aminated monoclinic HfO2(001) with surface densities of 3.8 bridging NH2/nm² and 3.8 bridging OH/nm², band of the antisymmetric N-H stretch of weakly hydrogen-bonded NH2 bonded to two Hf (2 modes per cell) at the reacting site after the step N-H* + HfCl4 → N-HfCl3* + HCl, supercell cross-section 1.1 nm² by rev-vdW-DF2 (remark: the product may have lower forms) => mean length of the bonds involved in the stretch 1.026 Å
α-cristobalite SiO2(101) with 4.9 single silanols per nm², band of the Mo-Cl stretch of Cl bonded to Mo (one mode per cell) at the reacting site after the step O-MoCl4* + AlMe3 → O-MoMeCl3* + AlMe2Cl (earlier: MoCl5 binds at O-H and loses Cl as HCl), 1.6 nm² cell by DFT-PBEsol (remark: the product may have lower forms) => mean length of the bonds involved in the stretch 2.256 Å
AlN(10-10) surface with each top-layer Al capped by one NH2 and each top-layer N by one H, band of the Al-N stretch of NH2 bonded to Al (one mode per cell), supercell cross-section 0.9 nm² by DFT-PBEsol => mean length of the bonds involved in the stretch 1.843 Å
Mo(110) (clean), band of the C-O stretch of O bonded to C and two Mo (the highest in wavenumber of 3 such; one mode per cell) at the reacting site after the step Ru(dmbd)(CO)3 → Ru(dmbd)(CO)2* + CO* (dmbd = 2,3-dimethylbutadiene), supercell cross-section 1.1 nm² by DFT-PBEsol (remark: the product may have lower forms) => mean length of the bonds involved in the stretch 1.288 Å
Al(111) (clean), band of the C-O stretch of CO bonded to Al (mixed with the C-O stretch of CO bonded to Ru; one mode per cell) at the reacting site after the step Ru(dmbd)(CO)3 → Ru(dmbd)(CO)2* + CO* (dmbd = 2,3-dimethylbutadiene), supercell cross-section 1.1 nm² by rev-vdW-DF2 (remark: the product may have lower forms) => mean length of the bonds involved in the stretch 1.159 Å
(0001)-oriented β-Si3N4 with 6.0 NH2 and 6.0 NH surface species per nm², band of the antisymmetric Si-N stretch of N bonded to two C and Si (mixed with the symmetric N-C stretch of CH3 bonded to N; one mode per cell) at the reacting site after the step N-H* + SiMe2(NMe2)2 → N-SiMe(NMe2)2* + CH4, supercell cross-section 1.5 nm² by r2SCAN+rVV10 (remark: the product may have lower forms) => mean length of the bonds involved in the stretch 1.736 Å, longitudinal Cartesian force constant between the bonded atoms 18.7 eV/Å², portion of the band attributable to the stated motion 44 %
bare (010) surface of β-Ga2O3, band of the symmetric Si-C stretch of CH3 bonded to Si (one mode per cell) at the reacting site after the step SiMe3(NMe2) → SiMe3* + NMe2*, supercell cross-section 1.4 nm² by r2SCAN+rVV10 (remark: the product may have lower forms) => mean length of the bonds involved in the stretch 1.867 Å, longitudinal Cartesian force constant between the bonded atoms 14.8 eV/Å²
clean h-La2O3(0001) surface, band of the Si-O stretch of O bonded to three La and Si (mixed with the symmetric N-C stretch of CH3 bonded to N; the higher in wavenumber of 2 such; one mode per cell) at the reacting site after the step SiMe3(NMe2) → SiMe3* + NMe2*, supercell cross-section 1.2 nm² by r2SCAN+rVV10 (remark: the product may have lower forms) => mean length of the bonds involved in the stretch 1.652 Å, longitudinal Cartesian force constant between the bonded atoms 22.8 eV/Å², portion of the band attributable to the stated motion 43 %
Ru(0001), with a quarter layer of O in hcp hollows (2×2), band of the symmetric Pt-C stretch of CH3 bonded to Pt (one mode per cell) at the reacting site after the step Pt(MeCp)Me3 → C9H15Pt* + H* (Pt(MeCp)Me3 dissociates at a C-H bond of the ring's methyl), 1.0 nm² cell by DFT-PBEsol (remark: the product may have lower forms) => mean length of the bonds involved in the stretch 2.049 Å
(110) face of zinc-blende ZnS covered with one H2S per outermost zinc atom, with one in three molecules dissociated into SH and H, band of the Zn-S stretch of SH bonded to Hf and Zn (mixed with the antisymmetric Hf-Cl stretch of Cl bonded to Hf; 2 modes per cell) at the reacting site after the step S-H* + HfCl4 → S-HfCl3* + HCl, supercell cross-section 1.2 nm² by DFT-PBEsol (remark: the product may have lower forms) => mean length of the bonds involved in the stretch 2.308 Å
W(110) (clean), band of the symmetric Ru-C stretch of CH bonded to two C and Ru (mixed with the symmetric W-Ru stretch of Ru bonded to five C and four W; one mode per cell) at the reacting site after the step RuCp2 → Ru(C5H5)* + C5H5*, supercell cross-section 1.1 nm² by DFT-PBEsol (remark: the product may have lower forms) => mean length of the bonds involved in the stretch 2.290 Å
Rh(111) (clean), band of the Mo-O stretch of O bonded to Mo and Rh (one mode per cell) at the reacting site after the step MoO2Cl* → MoO2* + Cl* (earlier: MoO2Cl2 dissociates at its bond to Cl), supercell cross-section 1.0 nm² by DFT-PBEsol (remark: the product may have lower forms) => mean length of the bonds involved in the stretch 1.790 Å
Si(100)-(2×1), with one H on each dimer atom, band of the C-C stretch of CH2 bonded to C and Si (mixed with the rock of CH3 bonded to C; C-C stretch of CH3 bonded to C; one mode per cell) at the reacting site after the step Si-H* + Si(nPr)(OMe)3 → Si-Si(nPr)(OMe)2* + MeOH, 1.2 nm² cell by DFT-PBEsol (remark: the product may have lower forms) => mean length of the bonds involved in the stretch 1.526 Å
iridium(111) carrying a quarter monolayer of oxygen in fcc hollows, (2×2), band of the C-C stretch of CH bonded to two C and Ru (mixed with the bend of CH bonded to two C and Ru; the 2nd highest in wavenumber of 4 such; 5 modes per cell) at the reacting site after the step Ru(EtCp)2 → C14H17Ru* + H* (Ru(EtCp)2 dissociates at a C-H bond of an ethyl's CH3), supercell cross-section 1.0 nm² by r2SCAN+rVV10 (remark: the product may have lower forms) => mean length of the bonds involved in the stretch 1.430 Å, longitudinal Cartesian force constant between the bonded atoms 27.4 eV/Å², portion of the band attributable to the stated motion 59 %
bare (0001) surface of α-Al2O3, band of the C-H stretch of CH3 bonded to N (the higher in wavenumber of 2 such; 2 modes per cell) at the reacting site after the step SiMe2(NMe2)2 → SiMe2(NMe2)* + NMe2*, supercell cross-section 1.4 nm² by DFT-PBEsol (remark: other bonds also changed, which the equation doesn't show; the product may have lower forms) => mean length of the bonds involved in the stretch 1.105 Å
a-InGaZnO4 (6.9 OH/nm²), band of the O-H stretch of hydrogen-bonded OH bonded to Ga and In (the higher in wavenumber of 2 such; one mode per cell) at the reacting site before the step O-H* + O-SiH2(NEt2)* → (O)2SiH2* + HNEt2 (earlier: SiH2(NEt2)2 binds at O-H and loses NEt2 as HNEt2), supercell cross-section 1.2 nm² by r2SCAN+rVV10 (remark: one small patch, and a learned potential made the glass) => mean length of the bonds involved in the stretch 0.981 Å, longitudinal Cartesian force constant between the bonded atoms 41.0 eV/Å², hydrogen-bonding distance r(H···O) 1.84 Å
Pt(111) (clean), band of the symmetric Pt-O stretch of O bonded to three Pt (one mode per cell) at the reacting site after the step MoO2Cl2 → MoOCl2* + O*, supercell cross-section 1.1 nm² by rev-vdW-DF2 (remark: the product may have lower forms) => mean length of the bonds involved in the stretch 2.051 Å